Simulation summary

When the hafnium-calcium pair (Hf_Al–Ca_La) in rhombohedral LAO (R-3c, rhombohedral) is calculated with PBE0, the pairing energy (positive if bound) for Ca_La^{0} + Hf_Al^{1+} -> (Ca_La–Hf_Al)^{1+} is 0.16 eV and the pairing energy (positive if bound) for Ca_La^{1-} + Hf_Al^{1+} -> (Ca_La–Hf_Al)^{0} is 0.24 eV.